First-principles data

r2SCAN+rVV10 gives Bi2 La7 N2 Si1 (I4/mmm, #139) a silicon electric field gradient (Vzz) of -0.27 ×10²¹ V/m², a ηQ(Si) of 0.00, a bismuth electric field gradient (Vzz) of -10.4 ×10²¹ V/m², a ηQ(Bi) of 0.00, a magnitude of the Bi quadrupole coupling constant of 106 MHz and a highest Bi NQR frequency of 17.7 MHz.

r²SCAN gives Bi1 P2 Sc6 Se3 (C2/m, #12) a bismuth electric field gradient (Vzz) of -5.83 ×10²¹ V/m², a ηQ(Bi) of 0.31, a magnitude of the Bi quadrupole coupling constant of 59.5 MHz, a highest Bi NQR frequency of 9.84 MHz, a phosphorus electric field gradient (Vzz) of -0.54 ×10²¹ V/m² and a ηQ(P) of 0.32.

r²SCAN predicts that double perovskite Sr2LaBiO6 has a strontium electric field gradient (Vzz) of -5.74 ×10²¹ V/m², a ηQ(Sr) of 0.38, a magnitude of the Sr quadrupole coupling constant of 42.3 MHz, a highest Sr NQR frequency of 6.97 MHz, a lanthanum electric field gradient (Vzz) of 4.58 ×10²¹ V/m² and a ηQ(La) of 0.87.

r²SCAN gives O9 Pb3 Ti2 Zr1 (Cm, #8) a zirconium electric field gradient (Vzz) of 5.22 ×10²¹ V/m², a ηQ(Zr) of 0.18, a magnitude of the Zr quadrupole coupling constant of 22.2 MHz and a highest Zr NQR frequency of 6.62 MHz.